Calculated properties

two-step thermal ALD of Rh on Rh(111), with a [RhCl(CO)₂]2 dose followed by a SiH₄ dose (doses: 10 Pa for 2 s then 100 Pa for 10 s, with 5 s purges) was studied in a mean-field microkinetic model on rev-vdW-DF2 (worse than guessing on published processes) (remark: this model missed its lab check; the model has no sink for the precursor's carbon, so any that stays limits growth; some by-products' volatility is assumed; by-products leave only because the model's crowding weakens their binding; self-limited growth, with solid Rh2Si favoured), where its net Rh atom uptake per ALD cycle at 200 °C equals 30 atoms/nm².

Within a mean-field microkinetic model on RPBE//rev-vdW-DF2 (worse than guessing on published processes), an AB-type thermal ALD process (A = [RhCl(CO)₂]2, B = SiH₃CH₃) for RhSi on Si-terminated RhSi(011) in the MnP structure (lattice constants b < a < c) (doses: 10 Pa for 2 s then 100 Pa for 10 s, with 5 s purges) (remark: this model missed its lab check; growth from the precursor alone may be false; the model has no sink for the precursor's carbon, so any that stays limits growth; some by-products' volatility is assumed; saturation is unsure, as dense layers rebuild the surface; self-limited growth, with solid C favoured; the amount may depend on the film's assumed reach) is found to have a net Rh atom uptake per ALD cycle at 200 °C of 7.5 atoms/nm² and a net Si atom uptake per ALD cycle at 200 °C of 7.5 atoms/nm².